Relaxed structures from a DFT study of Ni on Al's site in Ga7AlAs8 (F-43m)

They can include metastable forms and reference structures, such as a clean host or a free molecule. Learned potentials proposed many of the starting structures, and made any amorphous part.

A periodic cell (Al3As32Ga28Ni, charge +1, atomic moments summing to 1.5 μB), relaxed in r2SCAN with forces of up to 0.11 eV/Å left:
64
Lattice="0 11.3396 0 -11.3396 0 0 0 0 11.3396" pbc="T T T"
Al -0.001 5.689 0.005
Ga -2.831 8.507 0.003
Al -5.648 11.333 0.005
As -7.087 1.424 1.415
As -1.417 1.413 1.413
As -9.911 4.249 1.416
As -4.248 4.256 1.411
As -7.08 7.088 1.411
As -1.435 7.079 1.428
As -9.925 9.92 1.412
As -4.259 9.9 1.43
Ga -8.501 0.01 2.827
Ga -11.326 2.836 2.828
Ga -5.645 2.855 2.843
Ga -8.479 5.69 2.845
Ga -0.006 8.509 2.826
Ga -2.827 11.33 2.826
Ga -2.859 5.675 2.871
Ga -5.662 8.475 2.873
As -9.916 1.42 4.249
As -4.247 1.411 4.246
As -1.412 4.248 4.246
As -9.924 7.089 4.246
As -7.088 9.925 4.245
As -7.032 4.302 4.301
As -1.428 9.908 4.25
As -4.357 6.977 4.354
Ga -5.668 0.005 5.665
Ga -8.486 2.85 5.67
Ga -2.83 2.846 5.662
Ni -5.701 5.634 5.7
Ga -11.331 5.668 5.665
Ga -8.49 8.506 5.661
Ga -2.855 8.48 5.662
Al -0.002 11.334 5.657
As -4.302 4.298 7.008
As -7.038 7.033 7.007
As -7.083 1.416 7.081
As -1.414 1.419 7.085
As -9.92 4.253 7.081
As -1.413 7.087 7.078
As -9.916 9.922 7.085
As -4.249 9.922 7.077
Ga -8.498 0.006 8.501
Ga -2.824 0.01 8.506
Ga -11.33 2.839 8.501
Ga -5.657 2.852 8.477
Ga -8.481 5.677 8.478
Ga -2.835 5.682 8.479
Ga -11.326 8.513 8.506
Ga -5.655 8.502 8.478
As -9.919 1.418 9.921
As -4.254 1.42 9.914
As -1.419 4.248 9.911
As -7.078 4.255 9.908
As -9.914 7.081 9.912
As -4.257 7.081 9.907
As -7.089 9.918 9.91
As -1.419 9.917 9.922
Ga -11.33 0.007 11.335
Ga -8.491 2.845 11.331
Ga -2.826 2.836 11.332
Ga -5.667 5.668 11.333
Ga -8.5 8.51 11.332

A periodic cell (Al3As32Ga28Ni, charge +3, atomic moments summing to 1.5 μB), relaxed in r2SCAN with forces of up to 0.10 eV/Å left:
64
Lattice="0 11.3396 0 -11.3396 0 0 0 0 11.3396" pbc="T T T"
As -7.093 1.419 1.421
As -1.42 1.414 1.415
As -9.917 4.244 1.422
As -4.253 4.253 1.415
As -7.082 7.083 1.416
As -1.43 7.085 1.432
As -9.922 9.917 1.414
As -4.251 9.904 1.433
Ga -8.502 0.006 2.822
Ga -11.331 2.835 2.822
Ga -5.647 2.847 2.831
Ga -8.486 5.687 2.833
Ga -2.851 5.676 2.844
Ga -5.66 8.484 2.845
Ga 0.001 8.513 2.823
Ga -2.824 11.337 2.823
As -9.919 1.417 4.252
As -4.252 1.415 4.253
As -7.032 4.3 4.308
As -1.416 4.254 4.253
As -9.918 7.085 4.253
As -7.082 9.92 4.25
As -1.431 9.905 4.252
As -4.356 6.977 4.364
Ga -2.839 2.855 5.649
Ga -5.665 0.006 5.659
Ga -8.489 2.846 5.656
Ni -5.702 5.635 5.678
Ga -11.329 5.674 5.66
Ga -8.477 8.498 5.65
Ga -2.849 8.489 5.658
Al -0.002 11.333 5.652
As -4.324 4.324 7.024
As -7.01 7.014 7.027
As -7.088 1.415 7.09
As -1.421 1.426 7.09
As -9.92 4.245 7.09
As -1.415 7.083 7.087
As -9.91 9.914 7.09
As -4.251 9.924 7.087
Ga -8.499 0.004 8.5
Ga -2.821 0.012 8.5
Ga -11.332 2.837 8.501
Ga -5.668 2.856 8.478
Ga -8.479 5.669 8.477
Ga -2.835 5.692 8.489
Ga -11.324 8.513 8.499
Ga -5.641 8.504 8.489
As -9.921 1.413 9.926
As -4.255 1.423 9.912
As -7.087 4.248 9.924
As -1.423 4.246 9.913
As -9.911 7.081 9.913
As -4.253 7.083 9.926
As -7.089 9.913 9.913
As -1.416 9.918 9.924
Ga -11.332 0.005 11.333
Ga -8.498 2.839 11.331
Ga -2.828 2.838 11.326
Al -11.338 5.686 11.336
Ga -5.667 5.67 11.33
Ga -8.498 8.51 11.326
Ga -2.824 8.513 11.338
Al -5.649 11.337 11.337

A periodic cell (Al3As32Ga28Ni, charge +3, atomic moments summing to 2.8 μB), relaxed in r2SCAN with forces of up to 0.12 eV/Å left:
64
Lattice="0 11.3396 0 -11.3396 0 0 0 0 11.3396" pbc="T T T"
As -7.088 1.425 1.425
As -1.416 1.411 1.413
As -9.91 4.248 1.426
As -4.252 4.245 1.413
As -7.091 7.084 1.412
As -1.434 7.08 1.428
As -9.926 9.919 1.413
As -4.255 9.903 1.428
Ga -8.497 0.009 2.824
Ga -2.823 0.002 2.825
Ga -11.327 2.839 2.825
Ga -5.651 2.854 2.849
Ga -8.479 5.684 2.85
Ga -2.845 5.683 2.85
Ga -11.334 8.513 2.826
Ga -5.655 8.493 2.849
As -9.919 1.417 4.25
As -4.249 1.409 4.248
As -1.417 4.241 4.247
As -9.926 7.085 4.248
As -7.095 9.92 4.248
As -7.03 4.304 4.308
As -4.349 6.989 4.338
As -1.429 9.908 4.25
Al -11.332 0.002 5.669
Ga -5.656 0.002 5.654
Ga -2.832 2.844 5.665
Ga -8.482 2.852 5.659
Ni -5.686 5.649 5.692
Ga -11.335 5.68 5.654
Ga -8.492 8.503 5.664
Ga -2.841 8.495 5.655
As -4.305 4.296 7.011
As -7.04 7.031 7.01
As -7.093 1.408 7.093
As -1.423 1.417 7.085
As -9.927 4.243 7.092
As -1.417 7.084 7.086
As -9.917 9.912 7.086
As -4.253 9.919 7.085
Ga -8.503 0.005 8.506
Ga -2.82 0.009 8.502
Ga -11.332 2.834 8.504
Ga -5.641 2.852 8.476
Ga -8.481 5.692 8.476
Ga -2.838 5.677 8.481
Ga -11.327 8.516 8.503
Ga -5.66 8.498 8.481
As -9.924 1.414 9.926
As -4.254 1.414 9.92
As -7.089 4.245 9.913
As -1.425 4.247 9.911
As -9.919 7.081 9.918
As -4.258 7.078 9.908
As -7.089 9.909 9.909
As -1.421 9.916 9.923
Ga -11.333 0.003 11.337
Al -5.662 0.001 11.338
Ga -8.494 2.843 11.333
Ga -2.821 2.839 11.331
Al -11.333 5.675 11.338
Ga -5.655 5.681 11.335
Ga -8.498 8.515 11.331
Ga -2.829 8.508 11.332

A periodic cell (Al3As32Ga28Ni, charge -3), relaxed in r2SCAN:
64
Lattice="0 11.3396 0 -11.3396 0 0 0 0 11.3396" pbc="T T T"
As -7.089 1.407 1.395
As -1.425 1.411 1.413
As -9.927 4.247 1.395
As -4.256 4.243 1.423
As -7.093 7.08 1.423
As -1.427 7.067 1.416
As -9.926 9.911 1.414
As -4.268 9.909 1.415
Ga -0.002 2.832 2.832
Ga -0.005 8.489 2.834
Ga -8.504 11.335 2.832
Ga -2.846 11.331 2.834
Ga -5.734 2.867 2.862
Ga -8.465 5.601 2.863
Ga -2.898 5.723 2.888
Ga -5.613 8.438 2.887
As -4.257 1.427 4.245
As -1.437 4.242 4.247
As -9.907 7.078 4.245
As -7.094 9.899 4.247
As -9.931 1.405 4.251
As -6.976 4.357 4.33
As -1.428 9.907 4.254
As -4.387 6.949 4.376
Ga -8.447 2.888 5.581
Ga -2.899 8.438 5.604
Ga -2.883 2.872 5.726
Ni -5.687 5.647 5.665
Ga -0.002 5.662 5.661
Ga -8.464 8.453 5.726
Ga -5.675 11.336 5.661
Al -0.009 11.326 5.654
As -4.353 4.359 6.966
As -6.978 6.98 6.964
As -7.083 1.442 7.071
As -1.413 1.408 7.075
As -9.894 4.253 7.068
As -1.434 7.078 7.08
As -9.928 9.923 7.075
As -4.26 9.902 7.08
Ga -5.598 2.887 8.438
Ga -8.451 5.738 8.437
Ga -5.734 8.451 8.448
Ga -8.495 0.005 8.478
Ga -11.329 2.84 8.476
Ga -2.882 5.603 8.45
Ga -0.003 8.494 8.495
Ga -2.844 11.334 8.493
As -9.923 1.413 9.906
As -4.263 1.405 9.918
As -1.413 4.246 9.908
As -7.082 4.255 9.884
As -9.932 7.074 9.919
As -4.256 7.079 9.899
As -7.088 9.921 9.908
As -1.425 9.913 9.917
Ga -8.495 2.84 11.311
Ga -2.843 2.832 11.328
Ga -5.673 5.663 11.331
Al -0.01 5.667 11.332
Ga -8.505 8.493 11.328
Ga -2.845 8.491 11.335
Al -5.668 11.325 11.331
Ga -0.002 11.335 11.332

A periodic cell (Al3As32Ga28Ni, charge -2, atomic moments summing to 0.9 μB), relaxed in r2SCAN with forces of up to 0.15 eV/Å left:
64
Lattice="0 11.3396 0 -11.3396 0 0 0 0 11.3396" pbc="T T T"
Ga -8.484 2.85 -0.001
Al -0.001 5.669 0.001
Al -5.666 11.334 0.001
As -7.068 1.432 1.426
As -1.415 1.417 1.416
As -9.903 4.266 1.426
As -4.246 4.257 1.425
As -7.081 7.09 1.425
As -1.418 7.079 1.408
As -9.918 9.921 1.416
As -4.257 9.917 1.409
Ga -8.497 0.009 2.834
Ga -11.329 2.839 2.833
Ga -0.003 8.499 2.829
Ga -2.837 11.333 2.829
Ga -5.689 2.89 2.892
Ga -8.447 5.645 2.891
Ga -2.865 5.722 2.872
Ga -5.615 8.47 2.872
As -1.424 4.246 4.246
As -7.09 9.912 4.246
As -9.919 1.418 4.258
As -4.243 1.418 4.252
As -4.348 6.989 4.324
As -9.919 7.093 4.251
As -1.423 9.913 4.251
As -6.973 4.364 4.368
Ga -8.454 2.882 5.615
Ga -2.879 8.456 5.612
Ga -2.838 2.841 5.711
Ni -5.635 5.698 5.717
Ga 0.001 5.665 5.664
Ga -8.494 8.497 5.709
Ga -5.672 11.337 5.664
Al -0.002 11.333 5.658
As -4.323 4.282 6.978
As -7.053 7.012 6.975
As -7.084 1.43 7.08
As -1.4 1.401 7.089
As -9.906 4.253 7.08
As -1.431 7.082 7.079
As -9.933 9.935 7.089
As -4.254 9.904 7.078
Ga -2.88 5.616 8.443
Ga -5.717 8.453 8.441
Ga -8.495 0.005 8.496
Ga -11.331 2.841 8.495
Ga -5.612 2.861 8.462
Ga -8.474 5.725 8.461
Ga -0.003 8.497 8.499
Ga -2.84 11.333 8.499
As -9.911 1.425 9.925
As -4.256 1.404 9.928
As -7.081 4.256 9.892
As -1.421 4.255 9.911
As -9.933 7.08 9.927
As -4.258 7.077 9.894
As -7.08 9.913 9.91
As -1.419 9.917 9.92
Ga -11.334 0.001 11.335
Ga -2.839 2.835 11.334
Ga -5.671 5.665 11.333
Ga -8.501 8.497 11.333
Ga -2.842 8.495 11.329

A periodic cell (Al3As32Ga28Ni, atomic moments summing to 0.9 μB), relaxed in r2SCAN with forces of up to 0.15 eV/Å left:
64
Lattice="0 11.3396 0 -11.3396 0 0 0 0 11.3396" pbc="T T T"
Ga -8.492 2.843 0.006
Al -11.337 5.68 0.002
Al -5.657 11.337 0.002
As -7.077 1.437 1.437
As -1.413 1.424 1.41
As -9.899 4.259 1.436
As -4.247 4.263 1.425
As -7.073 7.089 1.425
As -1.413 7.093 1.406
As -9.914 9.924 1.41
As -4.243 9.923 1.407
Ga -8.496 0.007 2.836
Ga -2.824 0.003 2.823
Ga -11.329 2.841 2.836
Ga -2.837 5.713 2.849
Ga -11.334 8.513 2.823
Ga -5.623 8.497 2.849
Ga -5.651 2.885 2.889
Ga -8.451 5.685 2.889
As -1.424 4.253 4.246
As -7.081 9.913 4.245
As -1.407 9.93 4.236
As -9.922 1.414 4.252
As -4.248 1.408 4.252
As -4.307 7.028 4.302
As -9.929 7.088 4.252
As -7.029 4.307 4.393
Ni -5.639 5.697 5.636
Ga -2.836 8.499 5.624
Ga -8.499 2.836 5.677
Ga -2.857 2.861 5.675
Ga -11.338 5.66 5.67
Ga -8.472 8.478 5.673
Al -11.338 11.336 5.664
Ga -5.675 11.338 5.67
As -4.381 4.291 6.992
As -7.045 6.954 6.992
As -7.091 1.406 7.095
As -1.424 1.421 7.082
As -9.93 4.244 7.095
As -1.428 7.084 7.072
As -9.913 9.91 7.081
As -4.252 9.908 7.071
Ga -2.878 5.666 8.446
Ga -5.67 8.457 8.446
Ga -2.834 0.003 8.5
Ga -5.654 2.841 8.487
Ga -0.005 2.833 8.506
Ga -8.494 5.68 8.488
Ga -11.333 8.503 8.501
Ga -8.503 11.332 8.507
As -9.919 1.417 9.927
As -4.256 1.411 9.922
As -7.087 4.247 9.914
As -1.434 4.257 9.903
As -9.923 7.08 9.921
As -4.262 7.074 9.907
As -7.079 9.901 9.902
As -1.417 9.92 9.914
Ga -11.334 0.004 11.336
Ga -2.836 2.84 11.334
Ga -5.675 5.661 11.337
Ga -8.496 8.501 11.335
Ga -2.831 8.506 11.327

A periodic cell (Al3As32Ga28Ni, atomic moments summing to 2.2 μB), relaxed in r2SCAN:
64
Lattice="0 11.3396 0 -11.3396 0 0 0 0 11.3396" pbc="T T T"
Al -0.003 5.679 0.002
Ga -2.83 8.506 0.005
Al -5.657 11.331 0.004
As -7.085 1.422 1.412
As -1.417 1.412 1.415
As -9.914 4.252 1.414
As -4.247 4.252 1.41
As -7.085 7.09 1.409
As -1.431 7.078 1.429
As -9.925 9.92 1.414
As -4.258 9.904 1.431
Ga -8.503 0.006 2.825
Ga -11.33 2.832 2.826
Ga -5.661 2.849 2.837
Ga -8.487 5.676 2.837
Ga -0.006 8.505 2.829
Ga -2.831 11.331 2.83
Ga -2.865 5.672 2.866
Ga -5.664 8.469 2.866
As -4.248 1.417 4.249
As -1.409 4.252 4.246
As -9.92 7.088 4.249
As -7.084 9.926 4.245
As -9.918 1.417 4.252
As -7.031 4.304 4.283
As -4.345 6.99 4.346
As -1.431 9.904 4.257
Ga -8.48 2.853 5.65
Ga -5.666 0.001 5.666
Ga -2.838 2.851 5.661
Ni -5.7 5.634 5.693
Ga -11.334 5.67 5.667
Ga -8.484 8.497 5.661
Ga -2.865 8.47 5.664
Al -0.004 11.331 5.656
As -4.287 4.31 7.027
As -7.025 7.048 7.027
As -7.08 1.422 7.079
As -1.414 1.423 7.084
As -9.913 4.254 7.078
As -1.409 7.091 7.085
As -9.913 9.922 7.083
As -4.245 9.926 7.084
Ga -8.497 0.006 8.497
Ga -2.827 0.007 8.504
Ga -11.33 2.84 8.497
Ga -5.651 2.856 8.477
Ga -8.477 5.682 8.477
Ga -2.838 5.677 8.485
Ga -11.328 8.51 8.505
Ga -5.661 8.498 8.485
As -9.919 1.417 9.918
As -4.255 1.419 9.916
As -7.079 4.255 9.912
As -1.415 4.252 9.913
As -9.915 7.081 9.915
As -4.249 7.088 9.919
As -7.084 9.921 9.913
As -1.415 9.921 9.924
Ga -11.335 0.003 11.334
Ga -8.498 2.84 11.329
Ga -2.829 2.833 11.33
Ga -5.667 5.67 11.334
Ga -8.504 8.509 11.33

A periodic cell (Al3As32Ga28Ni, charge +2, atomic moments summing to 0.8 μB), relaxed in r2SCAN with forces of up to 0.11 eV/Å left:
64
Lattice="0 11.3396 0 -11.3396 0 0 0 0 11.3396" pbc="T T T"
Al -0.002 5.69 -0.001
Ga -2.827 8.509 0.004
Al -5.645 11.333 0
As -7.091 1.424 1.414
As -1.418 1.412 1.42
As -9.913 4.244 1.415
As -4.25 4.257 1.418
As -7.08 7.085 1.417
As -1.431 7.082 1.427
As -9.925 9.918 1.419
As -4.254 9.904 1.429
Ga -8.499 0.008 2.824
Ga -11.328 2.837 2.826
Ga -5.647 2.85 2.834
Ga -8.485 5.688 2.835
Ga -0.006 8.508 2.826
Ga -2.828 11.33 2.827
Ga -2.858 5.68 2.859
Ga -5.658 8.476 2.859
As -9.915 1.419 4.25
As -1.418 4.258 4.249
As -7.078 9.919 4.249
As -4.252 1.416 4.252
As -7.025 4.31 4.314
As -9.919 7.084 4.253
As -1.429 9.906 4.253
As -4.365 6.971 4.368
Ga -2.837 2.855 5.646
Ga -8.48 8.499 5.647
Al -0.002 11.334 5.648
Ga -5.669 0.006 5.667
Ga -8.486 2.85 5.664
Ni -5.701 5.634 5.693
Ga -11.33 5.667 5.667
Ga -2.856 8.479 5.657
As -4.32 4.318 7.023
As -7.016 7.017 7.023
As -7.083 1.419 7.079
As -1.42 1.426 7.091
As -9.916 4.253 7.08
As -1.415 7.086 7.076
As -9.91 9.916 7.09
As -4.249 9.92 7.075
Ga -8.497 0.007 8.496
Ga -2.826 0.008 8.5
Ga -11.329 2.84 8.496
Ga -5.668 2.851 8.483
Ga -8.482 5.669 8.482
Ga -2.832 5.691 8.483
Ga -11.328 8.51 8.5
Ga -5.644 8.505 8.484
As -9.923 1.413 9.921
As -4.251 1.423 9.912
As -1.42 4.243 9.912
As -7.079 4.257 9.915
As -9.911 7.085 9.911
As -4.253 7.082 9.919
As -7.093 9.917 9.911
As -1.419 9.916 9.921
Ga -11.333 0.004 11.332
Ga -8.495 2.842 11.326
Ga -2.826 2.835 11.331
Ga -5.668 5.668 11.333
Ga -8.501 8.511 11.331

A periodic cell (Al3As32Ga28Ni, charge +2, atomic moments summing to 2.2 μB), relaxed in r2SCAN with forces of up to 0.12 eV/Å left:
64
Lattice="0 11.3396 0 -11.3396 0 0 0 0 11.3396" pbc="T T T"
Al -11.337 5.681 0.004
Ga -2.827 8.51 0.004
Al -5.656 11.337 0.004
As -7.087 1.426 1.418
As -1.417 1.413 1.412
As -9.909 4.249 1.42
As -4.252 4.249 1.412
As -7.089 7.085 1.411
As -1.434 7.078 1.426
As -9.924 9.92 1.412
As -4.259 9.902 1.427
Ga -8.498 0.015 2.828
Ga -11.322 2.838 2.829
Ga -11.338 8.511 2.826
Ga -2.825 11.338 2.825
Ga -5.652 2.857 2.851
Ga -8.478 5.684 2.851
Ga -2.845 5.679 2.865
Ga -5.658 8.489 2.865
As -4.252 1.408 4.244
As -1.41 4.243 4.245
As -9.928 7.084 4.243
As -7.094 9.926 4.245
As -1.434 9.903 4.246
As -9.915 1.421 4.253
As -7.021 4.313 4.319
As -4.355 6.981 4.338
Ga -5.66 0.005 5.667
Ga -2.825 2.838 5.655
Ga -8.478 2.857 5.675
Ni -5.683 5.65 5.713
Ga -11.331 5.676 5.667
Ga -8.499 8.511 5.656
Ga -2.848 8.487 5.664
Al -11.337 11.338 5.658
As -4.296 4.281 7.005
As -7.054 7.038 7.003
As -7.089 1.409 7.084
As -1.418 1.415 7.085
As -9.927 4.247 7.083
As -1.417 7.083 7.078
As -9.921 9.918 7.086
As -4.253 9.918 7.078
Ga -8.498 0.006 8.504
Ga -2.822 0.006 8.504
Ga -11.33 2.839 8.503
Ga -5.644 2.85 8.481
Ga -8.482 5.687 8.48
Ga -2.838 5.677 8.477
Ga -11.33 8.514 8.505
Ga -5.662 8.497 8.475
As -9.924 1.414 9.919
As -4.254 1.412 9.914
As -7.088 4.246 9.905
As -1.423 4.248 9.909
As -9.921 7.081 9.912
As -4.256 7.081 9.905
As -7.088 9.914 9.908
As -1.42 9.916 9.92
Ga -11.332 0.005 11.337
Ga -8.495 2.841 11.335
Ga -2.823 2.837 11.331
Ga -5.657 5.678 11.334
Ga -8.499 8.514 11.33

A periodic cell (Al3As32Ga28Ni, charge +2, atomic moments summing to 3.5 μB), relaxed in r2SCAN:
64
Lattice="0 11.3396 0 -11.3396 0 0 0 0 11.3396" pbc="T T T"
As -7.083 1.42 1.42
As -1.415 1.41 1.415
As -4.251 4.241 1.413
As -9.916 4.253 1.421
As -7.096 7.087 1.411
As -1.432 7.082 1.43
As -9.926 9.921 1.416
As -4.254 9.904 1.431
Ga -8.501 0.008 2.822
Ga -2.828 0.003 2.828
Ga -11.329 2.835 2.822
Ga -5.668 2.848 2.842
Ga -8.488 5.669 2.841
Ga -2.849 5.678 2.847
Ga -11.334 8.507 2.828
Ga -5.657 8.487 2.846
As -1.413 4.241 4.249
As -7.094 9.923 4.248
As -9.926 1.411 4.254
As -4.253 1.414 4.251
As -7.028 4.309 4.289
As -4.333 7.003 4.333
As -9.921 7.084 4.251
As -1.431 9.905 4.253
Ga -8.478 2.856 5.631
Ga -5.658 0.001 5.657
Ga -2.843 2.849 5.666
Ni -5.685 5.649 5.684
Ga -11.335 5.679 5.656
Ga -8.486 8.493 5.666
Ga -2.847 8.487 5.658
Al 0.001 11.336 5.67
As -4.29 4.311 7.028
As -7.025 7.045 7.027
As -7.094 1.419 7.091
As -1.424 1.422 7.084
As -9.916 4.242 7.089
As -1.41 7.086 7.094
As -9.914 9.912 7.084
As -4.25 9.924 7.092
Ga -8.502 0.004 8.501
Ga -2.822 0.006 8.501
Ga -11.332 2.835 8.5
Ga -5.633 2.857 8.475
Ga -8.476 5.699 8.474
Ga -2.84 5.671 8.487
Ga -11.329 8.515 8.502
Ga -5.666 8.495 8.486
As -9.92 1.417 9.923
As -4.253 1.413 9.922
As -7.091 4.243 9.914
As -1.422 4.251 9.913
As -9.922 7.08 9.921
As -4.255 7.082 9.921
As -7.085 9.913 9.913
As -1.416 9.921 9.927
Ga -11.333 0.002 11.334
Ga -8.498 2.838 11.335
Ga -2.822 2.835 11.329
Ga -5.659 5.678 11.336
Al 0.001 5.668 11.336
Ga -8.503 8.514 11.328
Ga -2.83 8.507 11.333
Al -5.668 11.336 11.336

A periodic cell (Al7As64Ga56Ni, charge +1, atomic moments summing to 1.6 μB), relaxed in r2SCAN:
128
Lattice="-11.3396 0 11.3396 0 11.3396 11.3396 -11.3396 11.3396 0" pbc="T T T"
Ga -11.338 11.335 0.004
As -1.417 1.416 1.419
As -4.248 4.252 1.415
As -7.085 7.09 1.419
As -9.923 9.918 1.42
Ga -5.667 2.838 2.837
Ga -8.498 5.667 2.839
Ga -2.832 5.669 2.834
Ga -11.343 8.5 2.843
Ga -8.504 11.337 2.836
As -4.247 7.09 4.25
As -4.248 1.418 4.251
As -7.079 4.258 4.258
As -1.414 4.252 4.25
As -9.918 7.09 4.253
As -12.755 9.924 4.261
As -7.086 9.923 4.252
As -9.906 12.771 4.251
Ga -8.499 2.839 5.672
Ga -2.837 2.839 5.671
Ga -11.335 5.673 5.676
Al -5.667 5.679 5.669
Ga -8.5 8.503 5.674
Ga -2.833 8.504 5.669
Ga -17.007 11.34 5.672
Al -11.333 11.35 5.677
Ga -5.666 11.333 5.67
As -7.087 1.418 7.092
As -9.922 4.253 7.092
As -4.257 4.259 7.083
As -12.757 7.087 7.094
As -7.086 7.088 7.09
As -1.417 7.091 7.091
As -15.591 9.926 7.09
As -9.923 9.924 7.083
As -4.248 9.923 7.092
As -12.758 12.762 7.085
As -7.084 12.755 7.089
As -9.923 15.597 7.08
Ga -11.345 2.836 8.509
Ga -5.667 2.839 8.504
Ga -8.501 5.669 8.507
Ga -2.838 5.667 8.503
Ga -11.332 8.501 8.509
Ga -5.67 8.503 8.507
Ga -14.171 11.343 8.508
Ga -8.504 11.327 8.51
Ga -2.833 11.34 8.508
Ga -11.342 14.17 8.506
As -9.923 1.418 9.925
As -12.764 4.261 9.917
As -7.088 4.252 9.928
As -15.585 7.09 9.919
As -9.918 7.084 9.925
As -4.249 7.092 9.925
As -18.421 9.924 9.925
As -12.755 9.925 9.921
As -7.081 9.923 9.929
As -1.416 9.922 9.926
As -15.593 12.762 9.922
As -9.919 12.762 9.921
As -4.249 12.771 9.911
As -12.757 15.598 9.923
As -7.077 15.594 9.927
As -9.91 18.431 9.914
Ga -14.17 2.834 11.334
Ga -17.002 5.674 11.341
Al -11.337 5.668 11.341
Ga -5.671 5.673 11.341
Ga -19.838 8.502 11.34
Ga -14.168 8.503 11.344
Ga -8.504 8.5 11.341
Al -17.005 11.35 11.345
Ga -11.337 11.336 11.339
Al -5.673 11.35 11.336
Ga -19.846 14.175 11.349
Ga -14.173 14.169 11.338
Ga -8.502 14.168 11.345
Al -11.337 16.997 11.339
Ga -14.177 19.843 11.348
As -9.914 4.259 12.766
As -12.753 7.085 12.758
As -7.087 7.086 12.765
As -15.595 9.927 12.753
As -9.92 9.926 12.757
As -4.258 9.925 12.757
As -18.428 12.769 12.772
As -12.755 12.762 12.758
As -7.083 12.76 12.762
As -15.599 15.595 12.76
As -9.92 15.599 12.759
As -12.764 18.427 12.768
Ga -17.003 8.505 14.175
Ga -11.338 8.502 14.173
Ga -14.168 11.328 14.172
Ga -8.504 11.341 14.175
Ga -22.672 14.174 14.173
Ga -17.015 14.19 14.205
Ga -11.332 14.168 14.176
Ga -19.815 16.988 14.204
Ga -14.191 16.988 14.197
Ga -17.006 19.826 14.192
Ga -14.174 22.668 14.177
As -9.916 7.087 15.591
As -12.751 9.924 15.597
As -7.085 9.926 15.595
As -15.589 12.759 15.592
As -9.915 12.762 15.597
As -12.753 15.594 15.602
As -15.635 18.39 15.644
As -18.346 15.67 15.676
Ga -11.342 5.674 17.006
Al -11.342 11.35 17.005
Ga -19.815 14.189 17.009
Ga -14.202 14.192 17.018
Ni -17.01 17.058 17.006
Ga -19.828 19.825 17.013
Ga -14.186 19.824 17.015
As -15.676 15.677 18.345
As -9.922 9.926 18.425
As -12.769 12.77 18.43
As -18.375 18.387 18.383
Ga -17.001 14.192 19.817
Ga -19.822 16.989 19.827
Ga -14.202 16.988 19.816
Ga -22.675 19.843 19.843
Ga -17.009 19.824 19.833
Ga -19.842 22.672 19.846

A periodic cell (Al7As64Ga56Ni, charge +2, atomic moments summing to 0.8 μB), relaxed in r2SCAN:
128
Lattice="-11.3396 0 11.3396 0 11.3396 11.3396 -11.3396 11.3396 0" pbc="T T T"
Ga -5.664 5.673 0.011
As -1.417 1.413 1.418
As -4.246 4.251 1.416
As -7.086 7.092 1.42
As -9.921 9.93 1.42
Ga -5.669 2.84 2.837
Ga -8.497 5.666 2.839
Ga -2.836 5.671 2.835
Ga -11.337 8.501 2.84
As -4.249 1.419 4.248
As -1.417 4.252 4.247
As -9.915 7.092 4.249
As -4.247 7.091 4.249
As -7.085 9.924 4.249
As -9.904 12.781 4.248
As -7.079 4.259 4.255
As -12.761 9.917 4.257
Ga -5.669 0.002 5.665
Ga -8.497 2.841 5.666
Ga -2.84 2.841 5.668
Ga -11.325 5.673 5.67
Al -5.667 5.679 5.665
Ga -8.497 8.502 5.671
Ga -2.836 8.504 5.666
Al -11.334 11.35 5.683
Ga -5.665 11.331 5.668
As -7.085 1.42 7.085
As -9.919 4.253 7.088
As -4.256 4.262 7.079
As -12.746 7.083 7.094
As -7.084 7.089 7.086
As -1.419 7.093 7.087
As -15.597 9.917 7.079
As -9.917 9.926 7.079
As -4.248 9.926 7.089
As -12.766 12.76 7.081
As -7.077 12.763 7.083
As -9.936 15.601 7.085
Ga -11.34 2.839 8.502
Ga -5.666 2.842 8.495
Ga -8.499 5.671 8.499
Ga -2.839 5.668 8.497
Ga -11.324 8.507 8.512
Ga -5.67 8.503 8.499
Ga -14.17 11.336 8.507
Ga -8.505 11.332 8.509
Ga -11.35 14.162 8.51
Ga -8.504 16.985 8.509
As -9.919 1.416 9.919
As -12.756 4.254 9.92
As -7.087 4.254 9.919
As -15.582 7.084 9.926
As -9.916 7.083 9.918
As -4.249 7.093 9.918
As -18.423 9.916 9.914
As -12.754 9.924 9.92
As -7.078 9.925 9.92
As -1.419 9.928 9.921
As -15.595 12.761 9.911
As -9.92 12.762 9.92
As -4.247 12.779 9.907
As -12.758 15.6 9.918
As -7.083 15.598 9.933
As -9.918 18.443 9.919
Ga -14.171 2.836 11.336
Ga -8.502 2.84 11.339
Al -11.339 5.674 11.335
Ga -5.671 5.674 11.328
Ga -19.837 8.504 11.343
Ga -14.164 8.508 11.349
Ga -8.51 8.508 11.327
Ga -2.84 8.504 11.34
Al -16.997 11.348 11.34
Ga -11.336 11.337 11.34
Ga 0.002 11.337 11.337
Al -5.677 11.351 11.332
Ga -14.166 14.162 11.325
Al -11.336 16.994 11.336
Ga -8.505 14.163 11.351
As -7.094 7.087 12.747
As -15.59 15.598 12.743
As -9.92 4.256 12.755
As -12.757 7.084 12.756
As -15.597 9.928 12.755
As -9.92 9.925 12.756
As -4.26 9.92 12.758
As -18.426 12.78 12.77
As -12.755 12.764 12.757
As -7.081 12.758 12.764
As -9.918 15.6 12.757
As -12.755 18.436 12.755
Ga -11.336 2.838 14.172
Ga -17.003 8.503 14.177
Ga -11.349 8.509 14.165
Ga -19.836 11.344 14.179
Ga -14.166 11.331 14.169
Ga -8.504 11.337 14.171
Ga -16.992 14.205 14.198
Ga -11.322 14.163 14.169
Ga -19.833 17.003 14.182
Ga -14.166 16.983 14.171
Ga -17.018 19.811 14.184
Ga -14.18 22.667 14.178
As -9.929 7.089 15.582
As -12.755 9.927 15.599
As -7.082 9.917 15.594
As -15.59 12.767 15.595
As -9.911 12.759 15.597
As -12.743 15.596 15.592
As -15.636 18.35 15.627
As -18.352 15.705 15.663
Ga -11.35 5.675 17.003
Al -11.341 11.35 16.999
Ga -19.816 14.206 17.027
Ga -14.194 14.206 17.004
Ni -17.01 17.059 17.005
Ga -19.831 19.812 16.998
Ga -14.184 19.807 17.025
As -15.672 15.706 18.343
As -9.917 9.919 18.421
As -12.769 12.778 18.427
As -18.388 18.353 18.379
Ga -11.34 8.505 19.838
Ga -14.176 11.346 19.84
Ga -17.01 14.205 19.821
Ga -14.183 16.995 19.832
Ga -16.994 19.809 19.831
Ga -19.837 22.672 19.835
